DFT results

near-interface V_O in a SiO<sub>2</sub>/Si<sub>3</sub>N<sub>4</sub> stack (distance to interface 1 = 5.1 Å, in a-SiO<sub>2</sub>, Si coordination number 2) was studied in HISS (remark: one site in one model; shallow levels aren't counted; includes a wider rearrangement of the stack), where its equilibrium trap charge state with E<sub>F</sub> at E<sub>v</sub> of a-Si<sub>3</sub>N<sub>4</sub> equals 2 e and its stable defect charge for the Fermi level at the bottom of the conduction band of amorphous Si<sub>3</sub>N<sub>4</sub> equals 0.00 e.